First-principles data

HISS gives near-interfacial V_O defect containing 2 added F atoms, a-SiO2 on a-InGaZnO4 (0.8 Å deep in a-InGaZnO4, measured from interface 1) (remark: one site in one model; includes a wider rearrangement of the stack; the same calculation in HSE06 missed its lab check) a (+2/0) charge transition level above the VBM of amorphous InGaZnO4 of 1.73 eV.